Calculated properties

| compound | symmetry | case | theory | remark | result | experiment |
|---|---|---|---|---|---|---|
| ZrNi$_{3}$Ge$_{2}$Si$_{2}$ | Pm, no. 6 | - | hybrid DFT (HSE06) | - | D(E) averaged from about 0.2 eV below to about 0.2 eV above E$_{F}$ 0.258 states/eV per atom | - |
| Ni$_{8}$Si | I4/mmm, no. 139 | - | HSEsol | - | D(E) averaged from about 0.2 eV below to about 0.2 eV above E$_{F}$ 0.320 states/eV per atom; DOS spin polarization near E$_{F}$ -35.34 %; largest single-site spin moment (m$_{max}$) 0.769 μ_B | - |
| Heusler Co2MnGa | Fm-3m | - | rVV10 | - | D(E) averaged from about 0.2 eV below to about 0.2 eV above E$_{F}$ 0.601 states/eV per atom; mean Fermi velocity ⟨v$_{F}$⟩ 1.874 10⁵ m/s; DOS spin polarization near E$_{F}$ 71.28 %; largest single-site spin moment (m$_{max}$) 2.647 μ_B | ordered moment 3 μB (L21, for Mn) |
| RbCu$_{2}$Zn$_{2}$As$_{3}$ | P$\bar{4}$m2, no. 115 | - | DFT (r2SCAN) | - | D(E) averaged from about 0.2 eV below to about 0.2 eV above E$_{F}$ 0.424 states/eV per atom | - |
| BaPbTa$_{2}$O$_{6}$ | P4/mmm, no. 123 | (001)-plane biaxial strain: +2% | WC | - | D(E) averaged from about 0.2 eV below to about 0.2 eV above E$_{F}$ 0.353 states/eV per atom | - |
| Co$_{5}$Al | P$\bar{6}$2m, no. 189 | (0001) in-plane biaxial strain of +2%, no out-of-plane cell relaxation | DFT (r2SCAN) | - | D(E) averaged from about 0.2 eV below to about 0.2 eV above E$_{F}$ 0.658 states/eV per atom; DOS spin polarization near E$_{F}$ -56.22 %; largest single-site spin moment (m$_{max}$) 1.837 μ_B | - |
| Co3Mn2Pd2Ni | P-4m2 | - | DFT-PBEsol | - | D(E) averaged from about 0.2 eV below to about 0.2 eV above E$_{F}$ 1.464 states/eV per atom; largest single-site spin moment (m$_{max}$) 3.132 μ_B; magnetocrystalline anisotropy energy (positive for an easy axis) 0.055 meV atom⁻¹; magnetocrystalline anisotropy energy density (positive for an easy axis) 0.734 MJ/m³; μ$_{orb}$ of the most magnetic element 0.016 μ_B | - |
| AuAl8 | I4/mmm | - | rSCAN | - | D(E) averaged from about 0.2 eV below to about 0.2 eV above E$_{F}$ 0.307 states/eV per atom | - |
| Ce$_{4}$Pt$_{3}$GeIn$_{2}$ | Amm2, no. 38 | - | DFT (r2SCAN) | doubtful: the average over energy may be far from the value at the Fermi level itself, and can even change the other way | D(E) averaged from about 0.2 eV below to about 0.2 eV above E$_{F}$ 1.499 states/eV per atom | - |
| Hf$_{2}$ReRh | P4/mmm, no. 123 | in the Hf$_{2}$MnRh lattice | DFT (LDA) | - | D(E) averaged from about 0.2 eV below to about 0.2 eV above E$_{F}$ 0.288 states/eV per atom; mean Fermi velocity ⟨v$_{F}$⟩ 4.741 10⁵ m/s | - |
| MoPd3Si5 | P3m1 | - | hybrid DFT (HSE06) | - | D(E) averaged from about 0.2 eV below to about 0.2 eV above E$_{F}$ 0.332 states/eV per atom | - |
| TaTi$_{2}$C | Cmmm, no. 65 | - | DFT (r2SCAN) | - | D(E) averaged from about 0.2 eV below to about 0.2 eV above E$_{F}$ 0.692 states/eV per atom; mean Fermi velocity ⟨v$_{F}$⟩ 2.716 10⁵ m/s | - |
| YPd$_{2}$Al | P6$_{3}$/mmc, no. 194 | (0001)-plane biaxial strain: +2% | r2SCAN+D3(BJ) | - | D(E) averaged from about 0.2 eV below to about 0.2 eV above E$_{F}$ 0.539 states/eV per atom; average in-plane stress (tensile positive) 3.859 GPa | - |
| BaMg$_{2}$LaNi | P4/mmm, no. 123 | - | DFT (r2SCAN) | - | D(E) averaged from about 0.2 eV below to about 0.2 eV above E$_{F}$ 0.577 states/eV per atom | - |
| LaMnTiSn$_{2}$ | I$\bar{4}$m2, no. 119 | - | MS-PBEl | doubtful | D(E) averaged from about 0.2 eV below to about 0.2 eV above E$_{F}$ 0.712 states/eV per atom; DOS spin polarization near E$_{F}$ -27.59 %; largest single-site spin moment (m$_{max}$) 3.547 μ_B | - |
| Ti$_{4}$SnC$_{2}$Se | P$\bar{6}$m2, no. 187 | at a pressure of 10 GPa | TM | - | D(E) averaged from about 0.2 eV below to about 0.2 eV above E$_{F}$ 0.395 states/eV per atom | - |